Simulation summary

Within r²SCAN+rVV10, Au-197 Mossbauer data on CuAu2F8 [#2] is found to have a QS(Au) of -3.14 mm/s, an Au-site V_zz of -29.6 ×10²¹ V/m² and a quadrupole asymmetry parameter for gold of 0.10.
Within r2SCAN, Au-197 Mossbauer data on Na4AuPu3S8 [#12] is found to have a QS(Au) of 0.73 mm/s, an Au-site V_zz of 6.68 ×10²¹ V/m² and a quadrupole asymmetry parameter for gold of 0.39.
Within r2SCAN, the 197Au Mössbauer spectrum of La4Cu3Au [Pmm2] is found to have a QS(Au) of 2.57 mm/s, an Au-site V_zz of 24.1 ×10²¹ V/m² and a quadrupole asymmetry parameter for gold of 0.16.
Au-197 Mossbauer data on Ni4Au2Sn7 [#12] was studied in r2SCAN, where its QS(Au) equals -2.64 mm/s, its Au-site V_zz equals -22.0 ×10²¹ V/m² and its quadrupole asymmetry parameter for gold equals 0.92.
Within r2SCAN, Au-197 Mossbauer data on Mg8AgAu2 [#71] is found to have a QS(Au) of -0.46 mm/s, an Au-site V_zz of -4.12 ×10²¹ V/m² and a quadrupole asymmetry parameter for gold of 0.56.
Within r2SCAN, Ir-193 Mossbauer data on Sc8RuIr2 [#12] is found to have a QS(Ir) of -3.91 mm/s, an Ir-site V_zz of -22.9 ×10²¹ V/m² and a quadrupole asymmetry parameter for iridium of 0.83.
Within r2SCAN, Au-197 Mossbauer data on Cu2AgAu2Al2 [#12] is found to have a QS(Au) of -0.80 mm/s, an Au-site V_zz of -6.62 ×10²¹ V/m² and a quadrupole asymmetry parameter for gold of 0.93.
Au-197 Mossbauer data on Pd2Ag3Au [#164] was studied in r2SCAN, where its QS(Au) equals -0.34 mm/s, its Au-site V_zz equals -3.16 ×10²¹ V/m² and its quadrupole asymmetry parameter for gold equals 0.00.
Within r2SCAN, Ir-193 Mossbauer data on FeInIrO6 [#163] is found to have a QS(Ir) of 0.55 mm/s, an Ir-site V_zz of 3.42 ×10²¹ V/m² and a quadrupole asymmetry parameter for iridium of 0.55.
Au-197 Mossbauer data on Ca11Au4In9 [#65] was studied in r2SCAN, where its QS(Au) equals 3.87 mm/s, its Au-site V_zz equals 35.2 ×10²¹ V/m² and its quadrupole asymmetry parameter for gold equals 0.48.
Within r2SCAN, Au-197 Mossbauer data on AuGeS [#29] is found to have a QS(Au) of 1.08 mm/s, an Au-site V_zz of 8.87 ×10²¹ V/m² and a quadrupole asymmetry parameter for gold of 0.96.
Within r²SCAN+rVV10, Au-197 Mossbauer data on AgAuC4S4O12F12 [#15] is found to have a QS(Au) of -1.35 mm/s, an Au-site V_zz of -12.3 ×10²¹ V/m² and a quadrupole asymmetry parameter for gold of 0.48.